DFT results

According to PBEsol, a single molybdenum adatom on the (111) surface of copper with quarter-monolayer sulfur coverage (remark: the same calculation in r2SCAN+rVV10 missed its lab check on metal adatoms; the added element's arrangement is assumed) has an adsorption energy referenced to the isolated gas-phase atom (negative if bound) of -6.124 eV.